First-principles data

[r2SCAN+rVV10] Cr₅Al (1 1 0) (space group P4/mmm), 8.1-Å-thick slab (remark: doubtful): magnetization M = 1.7 Bohr magnetons per atom
[LDA] GaAl₂As₃ (space group Pmn2₁): electron effective mass m* = 0.08 m0
[LDA] YZnAsO (112̄0) (space group R3̄m), 3.9-Å-thick slab: ionization potential (IP) = 4.8 eV
[r²SCAN] half-Heusler LiGaSi (1 1 0), 4.1-Å-thick slab: surface energy γ = 0.9 J m⁻²
[WC] ordered YTe₀.₅S₀.₅ (112̄0) (space group R3m), 5.9-Å-thick slab (remark: doubtful: it includes the strain energy of another functional's geometry): surface energy γ = 1.0 J m⁻²
[r²SCAN] Mn₄N₃ (space group I4/mmm), Sn-on-Mn substitution (5-fold site), substituted fraction x = 1/20: energy of substitution = 3.2 eV
[r²SCAN] Ti₂ZnN (space group P6₃/mmc), Bi-on-Ti substitution, x_Bi = 25%: a = 3.120 Å, lattice constant c = 15.07 Å, mean dopant–neighbour distance over the 3 closest atoms = 3.016 Å, ΔV/V (per-atom volumes) = 22.07 %
[HSE] V₅Ru₂ (1 0 0) (space group C2/m), 9.3-Å-thick slab (remark: doubtful: it includes the strain energy of another functional's geometry): surface energy γ = 3.5 J m⁻²
[HSE03] RhPS (space group P2₁3): strong-absorption onset (α = 10 μm⁻¹) = 2.443 eV, reflectance at 589 nm = 41.80 %, real refractive index (589 nm) = 4.658, imaginary part of the refractive index at 589 nm = 0.002, real refractive index (193 nm) = 2.130, imaginary part of the refractive index at 193 nm = 2.217
[HSE] VMo (1 1 0) (space group Pm3̄m), 8.6-Å-thick slab (remark: doubtful: it includes the strain energy of another functional's geometry): surface energy γ = 3.0 J m⁻²
[PBEsol+D3(BJ)] K₂HSBr (0 1 0) (space group P2₁/m), 14.4-Å-thick slab (remark: doubtful: it includes the strain energy of another functional's geometry): surface energy γ = 0.3 J m⁻²
[GGA-PBEsol] La4CoBi2 (space group I4/mmm), (100) surface, 9.9 Å film: work function φ = 2.9 eV
[GGA-PBEsol] SrPtZn (space group P4/nmm): mean density of states in a window of roughly ±0.2 eV centred on EF = 0.347 states/eV per atom, polycrystalline shear modulus in the Voigt-Reuss-Hill approximation = 23.37 GPa, Hill-averaged Young's modulus = 62.29 GPa, single-crystal elastic constant C11 = 92.46 GPa, single-crystal elastic constant C12 = 35.80 GPa, single-crystal elastic constant C13 = 55.50 GPa
[HSE03] scandium sesquiselenide (0 1 0) (space group P2₁/m), 7.6-Å-thick slab: computed band gap Eg = 2.2 eV; vs measured: bulk Sc2Se3 (Fddd): band gap 2.13 eV
[MACE-MPA-0 (machine-learned potential)] Y₂ZrZn₃ (space group P3̄m1), neutral Zr-on-Y antisite, 36-atom supercell, elemental reference states: energy of formation = 0.2 eV
[HSE] HgZnSeTe (space group Pmn21), (100) surface, 6.4 Å film: computed band gap Eg = 2.0 eV